DFT results

Within r²SCAN+rVV10, BiScV2O8 in I-4m2 is found to have a crystallographic density Dx of 5.19 g cm⁻³, a formation energy with respect to competing phases of 45 meV/atom and an E_coh per atom of 5.92 eV/atom.

thallium trifluoride in I4/mcm was studied in r²SCAN, where its crystallographic density Dx equals 5.81 g cm⁻³ and its E_coh per atom equals 3.13 eV/atom. In the lab, TlF3 (orthorhombic, Pnma) shows a density of 8.65 g/cm³.

Na10Mn13P12 in Pmm2 was studied in r²SCAN, where its crystallographic density Dx equals 3.32 g cm⁻³, its formation energy with respect to competing phases equals 30 meV/atom and its E_coh per atom equals 3.33 eV/atom.

PrPt2 in Fd-3m was studied in GGA-PBE, where its crystallographic density Dx equals 14.65 g cm⁻³ and its density of states at the Fermi energy equals 0.29 per eV per atom.

Cs5TlPo2S in Amm2 was studied in optB86b-vdW, where its crystallographic density Dx equals 5.33 g cm⁻³ and its formation energy with respect to competing phases equals 25 meV/atom.

ZrMn4P2 in P4/nmm was studied in r²SCAN, where its crystallographic density Dx equals 5.99 g cm⁻³, its formation energy with respect to competing phases equals 80 meV/atom, its E_coh per atom equals 4.27 eV/atom and its density of states at the Fermi energy equals 0.43 per eV per atom.

Within GGA-PBE, Sc3PbO in Pm-3m is found to have a crystallographic density Dx of 6.58 g cm⁻³, an E_coh per atom of 5.05 eV/atom and a density of states at the Fermi energy of 1.11 per eV per atom.

Within r²SCAN, ThFe2B2 in I4/mmm is found to have a crystallographic density Dx of 9.32 g cm⁻³, an E_coh per atom of 5.81 eV/atom and a density of states at the Fermi energy of 0.463 per eV per atom.

Within GGA-PBE, TbFeH3 in Pm-3m is found to have a crystallographic density Dx of 8.09 g cm⁻³, a formation energy with respect to competing phases of 86 meV/atom and a density of states at the Fermi energy of 0.05 per eV per atom.

Sr4Mn3O9 in Cm was studied in r²SCAN+U, where its crystallographic density Dx equals 5.19 g cm⁻³ and its formation energy with respect to competing phases equals 38 meV/atom.

KBaMoF6 in Cmcm was studied in GGA-PBE, where its crystallographic density Dx equals 3.89 g cm⁻³, its formation energy with respect to competing phases equals 125 meV/atom and its E_coh per atom equals 4.65 eV/atom.

Within r²SCAN+U+rVV10, BiMnO3 in R3m is found to have a crystallographic density Dx of 8.23 g cm⁻³, a formation energy with respect to competing phases of 30 meV/atom and a density of states at the Fermi energy of 0.12 per eV per atom. Measurements on BiMnO3 (perovskite) find a density of 8.43 g/cm³ (from unit-cell volume).